Calculated properties

## LiGaSi [F$\bar{4}$3m, #216]
phonons at Γ and the response to a field (r²SCAN) results
relative permittivity ε$_{r}$ (static, AMSET input): 20.4
effective polar phonon energy: 48 meV

## L12 Ni$_{3}$Ge [Pm$\bar{3}$m, #221]
phonons alone in r²SCAN, at 300 K results
electron MFP at 300 K (r²SCAN, incl. SOC correction if any): 10.3 nm
resistivity due to phonon scattering at 300 K, calculated with the r2SCAN functional and any correction for spin-orbit interaction: 37.79 micro-ohm cm

## Pd$_{4}$Ag$_{3}$ [Immm, #71]
revTPSS results
net magnetic moment μ: 0.00 μB/atom

## V$_{2}$CAs MAX phase(10$\bar{1}$1) surface
r2SCAN meta-GGA results
surface energy γ: 1.79 J/m2

## grossular garnet Ca$_{3}$Al$_{2}$Si$_{3}$O$_{12}$
r2SCAN meta-GGA results
density: 3.60 g/cc
formation energy with respect to competing phases: -28 meV atom⁻¹
atomisation energy per atom: 6.39 eV/atom
observed: density = 3.59 g/cm³ (grossular, synthetic)

## Co$_{2}$Ni$_{4}$Cu [R$\bar{3}$m, #166]
DFT (PBEsol) results
elastic shear modulus: 107 GPa
Young's modulus: 277 GPa

## Ta$_{4}$Mo$_{3}$ [C2/m, #12]
r2SCAN meta-GGA results
density: 14.26 g/cc
formation energy with respect to competing phases: 2 meV atom⁻¹
atomisation energy per atom: 7.10 eV/atom
density of states at the Fermi level: 0.64 per eV per atom

## AgFeMo$_{2}$O$_{8}$ [P2/c, #13]
r²SCAN+U results
maximum atomic magnetic moment μ$_{max}$: 3.92 Bohr magnetons
μ_0M_s: 0.00 T
FM stabilisation energy against the most favourable competing order: -3 meV per magnetic atom

## K3V3O8 [P-3m1]
harmonic phonons in HSE06 (with PBEsol+U's Born charges) results
highest Γ-point phonon frequency without LO-TO splitting (HSE06): 996 cm⁻¹
wavenumber of the largest imaginary mode at the HSE06 level (written as negative, 0 if absent): -28 cm⁻¹
HSE06 frequency of the softest zone-centre optic mode (negative when imaginary): 47 cm⁻¹
wavenumber of the softest cell-doubling phonon with the HSE06 hybrid functional (negative when imaginary): -28 cm⁻¹
phonon ω$_{max}$ (HSE06): 1033 cm⁻¹

## Cu2MgSiTe4 [I-42m], (102) surface
r²SCAN+rVV10 results
surface energy γ: 0.52 J/m2

## ScVNi2Sn2 [R3m]
AMSET without the carriers' screening of phonons (r²SCAN's bands fitted to HSE06's, with spin-orbit coupling) results
hole mobility at 600 K (AMSET): 22 cm²/Vs
peak thermoelectric power factor (PF) for holes calculated with AMSET at 600 K: 63.0 μW/(cm K²)
AMSET thermopower at 600 K for 10¹⁹ cm⁻³ hole doping: 489 μV/K
maximum p-type thermoelectric figure of merit at 600 K (assumed κ$_{L}$): 1.41
hole mobility μ$_{h}$ at 600 K along the second-highest-mobility axis (AMSET): 32 cm²/Vs
Fröhlich scattering rate for holes in the pristine material at 600 K: 40.8 per ps

## Zn$_{2}$GaO$_{2}$N [Cmc2$_{1}$, #36]
r2SCAN meta-GGA results
bulk modulus B: 160 GPa